With DFT-r2SCAN, we obtain for amorphous Si0.8Dy0.2O1.9 on 4H-SiC (remark: a learned potential made the glass) a gate dielectric density of 3.296 g cm⁻³ and a high-frequency dielectric constant of the insulator of 2.390. With r2SCAN+rVV10 with HSE06 band edges, we obtain for Fm-3m YSb(100) on P3121 B2O3(01-11) (remark: this method failed a lab check: a barrier's change between two metals on one substrate) an n-type Schottky barrier height of 2.69 eV and a p-type Schottky barrier height of 5.82 eV. Calculations on the Ge–Al$_{0.7}$Zr$_{0.3}$O$_{1.2}$N$_{0.3}$ interface with dielectric-dependent PBE0 (remark: a learned potential made the glass; this method failed its lab check) yield a calculated insulator band gap of 5.180 eV. Experimentally, Cu on ZrO2 has a Schottky barrier for electrons of 3.25 eV (ALD film on (100) Si, internal photoemission). With r2SCAN+rVV10 with HSE06 band edges, we obtain for a Cu (111) coating on ZrO$_2$ (111) (baddeleyite type) an n-type Schottky barrier height of 1.35 eV. Calculations on a Cr (110) coating on zircon-structured HfSiO$_4$ (100) with r2SCAN+rVV10 (remark: this method failed a lab check: a work of adhesion's change between two substrates) yield a work of separation of 1.41 J m-2, a work of adhesion (lesser of the work of separation and twice the metal surface energy) of 1.41 J m-2 and an equilibrium contact angle of 123 deg. Calculations on the cubic C (110)/tetragonal AgInSe$_2$ (110) interface with r2SCAN+rVV10 with HSE06 band edges yield a VBO (film relative to the substrate) of -0.42 eV and a CBO (film relative to the substrate) of 4.01 eV. Calculations on the GaN–Al$_{0.9}$Mg$_{0.1}$O$_{0.88}$N$_{0.38}$ interface with r2SCAN with hybrid band edges (remark: a learned potential made the glass) yield a VBO (barrier for holes from the semiconductor into the insulator) of 0.302 eV. With r2SCAN+rVV10, we obtain for the rhombohedral Bi (01-12)/orthorhombic SnWO$_4$ (110) interface (remark: this method failed a lab check: work of separation) a work of separation of 0.39 J m-2. With DFT-r2SCAN, we obtain for Y$_3$Si$_5$/ZnO (0001) a γ$_{int}$ of -3.86 J m-2. Calculations on I4/mmm Pt2Si(100) on I-42d CdSnAs2(100) with r2SCAN+rVV10 yield a minimum interfacial distance of 2.43 Å and an interface dipole potential of 0.74 eV. Calculations on Re$_2$P/CdSe (0001) with DFT-r2SCAN yield a γ$_{int}$ of 1.54 J m-2. With r2SCAN with HSE06 band edges, we obtain for Ni$_2$Si/ZnS (110) (remark: this method failed a lab check: a barrier's change between two contacts on one III–V crystal; this method failed a lab check: a barrier's change between two nitrides or other such compounds on Si or Ge) an n-type Schottky barrier height of 1.27 eV and a p-type Schottky barrier height of 2.09 eV. With r2SCAN+rVV10, we obtain for monolayer WSTe stacked on monolayer ZrS$_2$ (remark: unreliable, as it has next to no gap) an interface binding energy of 16.89 meV/Å^2, an interfacial distance of 3.582 Å and an interface dipole energy of -0.683 eV. With r2SCAN+rVV10 with HSE06 band edges, we obtain for P63/mmc Pr(0001) on Fm-3m Rb2PtCl6(110) (remark: this method failed a lab check: a barrier's change between two metals on one substrate; 4f levels left out) an n-type Schottky barrier height of 0.39 eV and a p-type Schottky barrier height of 2.62 eV. With r2SCAN+rVV10 with HSE06 band edges, we obtain for SnS monolayer in contact with Ta (100) (remark: the sheet didn't stay whole; this method failed a lab check: a barrier's change between two contacts, against spectra) an n-type Schottky barrier height of 0.95 eV and a p-type Schottky barrier height of 1.188 eV. Calculations on Pd5B2 on AlGaN2(0001) with DFT-r2SCAN yield a γ$_{int}$ of 1.22 J m-2. Calculations on the hexagonal YGa$_2$ (0001)/tetragonal CuBS$_2$ (103) interface with r2SCAN+rVV10 (remark: this method failed a lab check: work of separation) yield a work of separation of 2.16 J m-2. With DFT-r2SCAN, we obtain for Nb$_3$Au$_2$/c-BN (110) a γ$_{int}$ of 3.63 J m-2. With r2SCAN+rVV10, we obtain for the cubic AgI (110)/tetragonal HgCdTe$_2$ (112) [zincblende (110)] interface, fit 3 a work of separation of 0.50 J m-2, a minimum distance across the interface of 2.72 Å and an interface dipole energy of 0.60 eV. With r2SCAN+rVV10 with HSE06 band edges, we obtain for PdSe$_2$ monolayer in contact with RhTe$_2$ (remark: this method failed a lab check: a barrier's change between two contacts, against spectra) an n-type Schottky barrier height of 1.218 eV and a p-type Schottky barrier height of 1.027 eV. Calculations on Au$_3$In/O-terminated diamond (001) with r2SCAN with HSE06 band edges (remark: this method failed its lab check) yield an n-type Schottky barrier height of 3.45 eV and a p-type Schottky barrier height of 1.84 eV. With r2SCAN+rVV10 with HSE06 band edges, we obtain for R-3 TiNb3O6(10-11) on P-4m2 InGaSb2(100) [zincblende (110)] a VBO (film relative to the substrate) of -0.55 eV and a CBO (film relative to the substrate) of 0.68 eV. Calculations on CuAl$_2$/6H-SiC (000-1) with r2SCAN with HSE06 band edges (remark: this method failed its lab check) yield an n-type Schottky barrier height of 2.11 eV and a p-type Schottky barrier height of 0.80 eV. Calculations on the rhombohedral Bi$_2$Se$_3$ (0001)/tetragonal YVO$_4$ (100) interface with r2SCAN+rVV10 yield a work of separation of 0.29 J m-2, a minimum interfacial distance of 3.01 Å and an interface dipole potential of -0.13 eV.